DFT results

## film of cubic ruthenium aluminide (110) on cubic scandium oxide (110)
r2SCAN+rVV10 results
remark: this method failed a lab check: work of separation
work of separation: 1.35 J/m2

## silver(001) coating on molybdenum monocarbide (10−10) (tungsten carbide structure)
r2SCAN+rVV10 results
work of separation: 2.41 J/m2
work of adhesion (limited to the metal's work of cohesion): 2.41 J/m2
contact angle: 30.5 °
interfacial distance: 2.04 Å

## iridium(111) coating on zirconia(210) (polar orthorhombic hafnia structure)
r2SCAN+rVV10 results
remark: this method failed a lab check: a work of adhesion's change between two substrates
work of separation: 1.25 J/m2
work of adhesion (limited to the metal's work of cohesion): 1.25 J/m2
contact angle: 125 °

## P63/mmc WS2(0001) on R-3m Sb2Te3(0001)
r2SCAN+rVV10 results
work of separation: 0.266 J/m2
shortest interatomic distance across the interface: 3.54 Å
interface dipole (ID): 0.0584 eV

## Pnma Sr3SiO(100) on Fd-3m Ge(110)
r2SCAN+rVV10 results
work of separation: 1.79 J/m2
shortest interatomic distance across the interface: 2.30 Å
interface dipole (ID): -2.57 eV

## film of rhombohedral Bi₃Se₄(0001) on cubic tantalum nitride (100)
r2SCAN+rVV10 results
work of separation: 1.81 J/m2
shortest interatomic distance across the interface: 2.65 Å
work function difference (Bi₃Se₄ minus TaN): 1.59 eV

## film of face-centered cubic aluminum(110) on monoclinic dicopper tin trisulfide (010)
r2SCAN+rVV10 results
remark: this method failed a lab check: work of separation
work of separation: 1.51 J/m2

## film of fcc copper(100) on orthorhombic calcium bromide (100), lattice match 4
r2SCAN+rVV10 results
remark: this method failed a lab check: work of separation
work of separation: 0.496 J/m2

## film of monoclinic bismuth oxide (010) on tetragonal tin dioxide (101)
r2SCAN+rVV10 results
work of separation: 1.08 J/m2
shortest interatomic distance across the interface: 1.97 Å
interface dipole (ID): -1.28 eV

## film of orthorhombic antimony selenide (100) on cubic germanium(110)
r2SCAN+rVV10 results
work of separation: 0.777 J/m2
shortest interatomic distance across the interface: 2.40 Å
interface dipole (ID): -0.306 eV

## I41md NbAs(101) on Fm-3m Au(111), fit 2
r2SCAN+rVV10 results
work of separation: 2.19 J/m2
shortest interatomic distance across the interface: 2.47 Å
work function difference (NbAs minus Au): -0.928 eV

## Pm-3m CoAl(110) on R-3m Sb(0001)
r2SCAN+rVV10 results
work of separation: 1.61 J/m2
shortest interatomic distance across the interface: 2.43 Å
work function difference (CoAl minus Sb): 0.721 eV